DFT results

formula, system, theory, remark, result
InGaZnO4 quenched into the amorphous state at 3 K ps⁻¹, "Ga atom (neighbours O at 1.80, 1.84 and 1.91 Å; H at 1.59 Å; nearest metal Ga at 3.02 Å; 1.59 Å from the defect) at an O vacancy holding one H (charge -1; as H on metal; the missing O was bonded to 2 Ga and 2 Zn; nearest metals Zn at 1.3 Å, Zn at 1.6 Å, Ga at 2.3 Å, In at 2.8 Å and Ga at 3.2 Å)", LAK ΔSCF on r2SCAN geometries, "not checked against measurements; a learned potential made the glass; it may ionize in a larger cell; metals trap two of the electrons, and in HSE06 such forms are almost never as stable as charge +1; without the cell's charged background, about 0.2 eV higher per unit of positive charge", "Ga 2p chemical shift in binding energy, referenced to the average of all Ga sites in the defect-free film -0.34 eV"
α-GaN, "Na-on-Ga substitution (NaGa), charge -2, atom: Ga with 4 N at 1.87 to 1.97 Å, 3.2 Å from the defect", r2SCAN ΔSCF, "such values missed their lab check, which had only other elements", "Ga 2p binding energy shift with respect to the pristine bulk -0.97 eV; initial-state component of the gallium 2p XPS chemical shift, referenced to the defect-free host -0.96 eV; final-state term of the Ga 2p CLS (referenced to the defect-free bulk) -0.01 eV"